First-principles data

formula	symmetry	case	theory	remark	result
a-SiO2 with an OH site density of 4.1 sites/nm²	-	reaction O-H* + Hf(NMe2)4 → O-Hf(NMe2)3* + HNMe2 (Hf(NMe2)4 = tetrakis(dimethylamido)hafnium) at a full inhibitor layer of acetic acid (bound by AcOH + OH* → C2H3O2* + H2O; 3.4 per nm²), less one molecule per cell,, cell footprint 1.45 nm², gas pressure set to 10 Pa	transition-state theory on ωB97M-V//r²SCAN+rVV10	not checked against measurements; one patch of a glass that a learned potential made; the slab has a lower form; with estimated vibrations	Arrhenius activation energy of desorption of the gaseous product (250 °C) 0.98 eV; log10 of the rate constant of desorption of the gaseous product in s⁻¹ (250 °C) 7.4
bixbyite In2O3	Ia-3	Y on In's site, charge +1, spin 1/2, on the In site with 6 O at a mean 2.19 Å, about C2 symmetry, nucleus: In with 6 O at 2.15 to 2.18 Å, 2.15 Å from the atom with the most spin	HSE06 hybrid DFT	the isotropic part lacks core polarization	isotropic ¹¹⁵In hyperfine coupling a -253 MHz; axial ¹¹⁵In hyperfine coupling b (A∥ = a + 2b) -7.61 MHz
SiBr2I2_ads → SiBrI2_ads + Br_ads on silicon-terminated TiSi2(111) with the C54 structure	-	-	RPBE//rev-vdW-DF2	the path may rise further; only an estimate, as no saddle converged; further bonds break past the saddle; the reactant is unbound in this method, so this means little	activation barrier from the adsorbed reactant 0.49 eV
gas-phase ion-pair dissociation e⁻ + AlCl3(OH2) → AlCl2(OH2)⁺ + Cl⁻ + e⁻	-	-	CCSD(T)//ωB97X-D3(BJ)	not checked against measurements	thermochemical threshold energy at 0 K 8.01 eV
W(110) (clean surface)	-	HfCl4 adsorbed on a full inhibitor layer of 2,2,6,6-tetramethyl-3,5-heptanedione (enol) (bound by Hthd → C11H19O2* + ½ H2; 1.3 per nm²), cell footprint 1.48 nm², gas pressure set to 10 Pa	transition-state theory on rev-vdW-DF2//r²SCAN+rVV10	not checked against measurements; it binds more strongly between the inhibitors; rates may be too high at low temperature; with estimated vibrations	log10 of the equilibrium fractional coverage by the intact molecule, ignoring reactions (250 °C) -9.0
La-substituted m-phase ZrO2 (P21/c) with a La cation fraction of 12.5% and a compensating O-vacancy fraction of 3.12%	-	on a (001) polar-phase template at -2% epitaxial strain, in its own energetically favored orientation, one Zr28La4O62 quasirandom configuration	r²SCAN+rVV10	-	effective coordination number of La 6.5; mean bond length of La 2.384 Å; effective coordination number of Zr 6.3; mean bond length of Zr 2.118 Å; effective coordination number of O 3.2; mean bond length of O 2.131 Å
CCHCH2CO* → CCHCHCO* + H* on Ru(0001)	-	-	optB88-vdW//rev-vdW-DF2	not checked against measurements	reaction energy (each species adsorbed separately) -0.35 eV
a free-standing (111) film of 5 cation layers cut from monoclinic (P21/c) HfO2	-	with 2 × (O replaced by NH) on each face per 49 Å² cell	r²SCAN+rVV10	not checked against measurements; sensitive to the arrangement of H; the k-mesh can miss a band edge	ionisation energy (mean of both faces) 6.09 eV; electron affinity (mean of both faces) 1.65 eV; computed band gap (counting any surface states) 4.4 eV
elementary step HCN* → CN* + H* at the Co/Si-terminated (110) surface of CoSi2	-	-	harmonic transition-state theory on rev-vdW-DF2	this method missed its lab check on barriers	log10 of the forward rate constant in s⁻¹ (200 °C) 4.9; log10 of the forward rate constant in s⁻¹ (300 °C) 6.4; log10 of the forward rate constant in s⁻¹ (400 °C) 7.4; log10 of the backward rate constant in s⁻¹ (300 °C, per site at unit coverages) 8.3; log10 of the reaction probability per collision from the gas (300 °C) 0.0
fluorinated anatase TiO2(101), with 10.3 F per nm²	-	reaction TiCl* + 3 F* → Ti vacancy + TiF3Cl(g) at a top Ti atom (originally bonded to 4 O and 2 F), 1.16 nm² surface cell	rev-vdW-DF2//r²SCAN+rVV10	not checked against measurements	desorption energy of the etch product 2.92 eV
titanium mononitride	Fm-3m	self-supporting film (orientation (100), thickness 1.06 nm), 5 monolayers	PBEsol on rescaled r²SCAN geometries	-	density of states at the Fermi level 0.416 states/(eV atom)
scandium trialuminide	Pm-3m	substitutional Li on the Sc site, rich conditions defined by equilibrium with the elemental solids or by vacancy formation energies falling to zero, other intermetallic or compound phases disregarded	r2SCAN meta-GGA	not checked against measurements	solution energy (Al-rich, Li from bulk Li) -0.25 eV; solution energy (Sc-rich, Li from bulk Li) 1.71 eV